With r2SCAN+rVV10, we obtain for C2H6 on fluorinated monoclinic ZrO2(-111) with 18.0 F/nm² (adsorbed as the whole molecule, 0.75 per square nanometre) (remark: the surface is metastable, as it has a lower form) a distortion energy of the surface on adsorption of 0.02 eV, a distortion energy of the adsorbate, E_dist,ads of 0.01 eV, an E_int between the deformed adsorbate and surface of -0.30 eV and a ΔEc,nl on adsorption (nonlocal dispersion term) of -0.19 eV.

With r2SCAN+rVV10, we obtain for CNMe adsorbed on hydroxylated α-Al2O3(0001), with 15.3 bridging OH per nm² (adsorbed as the whole molecule, 0.73 per square nanometre) a distortion energy of the surface on adsorption of 0.05 eV, a distortion energy of the adsorbate, E_dist,ads of 0.00 eV, an E_int between the deformed adsorbate and surface of -0.46 eV, a ΔEc,nl on adsorption (nonlocal dispersion term) of -0.18 eV, a ΔZPE of adsorption of 0.03 eV and a maximum harmonic frequency of the adsorbate of 3110 1/cm.

Calculations on HfCl4 adsorbed on hydroxylated bixbyite In2O3(111), with 3.4 bridging OH per nm² (coverage 0.56 per nm², intact) with r2SCAN+rVV10 (remark: at best metastable, as a reacted form is lower in r2SCAN+rVV10; a bond of the surface opens) yield a distortion energy of the surface on adsorption of 2.85 eV, a distortion energy of the adsorbate, E_dist,ads of 2.23 eV, an E_int between the deformed adsorbate and surface of -8.17 eV, a ΔEc,nl on adsorption (nonlocal dispersion term) of -0.59 eV, a ΔZPE of adsorption of 0.02 eV and a maximum harmonic frequency of the adsorbate of 337 1/cm.

Calculations on SiMe3Cl adsorbed on amorphous HfO2 with 6.7 F per nm² (adsorbed as the whole molecule, 0.84 per square nanometre) with r2SCAN+rVV10 (remark: one small patch, and a learned potential made the glass; the surface is metastable, as it has a lower form) yield a distortion energy of the surface on adsorption of 0.12 eV, a distortion energy of the adsorbate, E_dist,ads of 0.05 eV, an E_int between the deformed adsorbate and surface of -1.14 eV and a ΔEc,nl on adsorption (nonlocal dispersion term) of -0.43 eV.

Calculations on Ru(EtCp)2 adsorbed on hydroxylated bixbyite Y2O3(111), with 3.1 bridging OH per nm² (coverage 0.52 per nm², intact) with r2SCAN+rVV10 yield a distortion energy of the surface on adsorption of 0.05 eV, a distortion energy of the adsorbate, E_dist,ads of 0.02 eV, an E_int between the deformed adsorbate and surface of -1.26 eV and a ΔEc,nl on adsorption (nonlocal dispersion term) of -0.67 eV.

Calculations on MgCp2 adsorbed on Si0.5Ge0.5(100)-(2×1), with one Cl on each dimer atom (coverage 0.82 per nm², intact) with r2SCAN+rVV10 (remark: one random arrangement of the alloy; at best metastable, as a reacted form is lower in r2SCAN+rVV10) yield a distortion energy of the surface on adsorption of 0.00 eV, a distortion energy of the adsorbate, E_dist,ads of 0.00 eV, an E_int between the deformed adsorbate and surface of -0.49 eV and a ΔEc,nl on adsorption (nonlocal dispersion term) of -0.35 eV.

With r2SCAN+rVV10, we obtain for Pt(MeCp)Me3 adsorbed on Si(100)-(2×1), with one OH and one H on each dimer, and every OH on the same side of the row (coverage 0.85 per nm², intact) a distortion energy of the surface on adsorption of 0.03 eV, a distortion energy of the adsorbate, E_dist,ads of 0.01 eV, an E_int between the deformed adsorbate and surface of -0.68 eV and a ΔEc,nl on adsorption (nonlocal dispersion term) of -0.43 eV.

Calculations on CoCp(CO)2 adsorbed on amorphous Si3N4 with 4.3 NH2 and 4.3 NH per nm² (adsorbed as the whole molecule, 0.86 per square nanometre) with r2SCAN+rVV10 (remark: one small patch, and a learned potential made the glass; the surface is metastable, as it has a lower form) yield a distortion energy of the surface on adsorption of 0.00 eV, a distortion energy of the adsorbate, E_dist,ads of 0.01 eV, an E_int between the deformed adsorbate and surface of -0.74 eV and a ΔEc,nl on adsorption (nonlocal dispersion term) of -0.45 eV.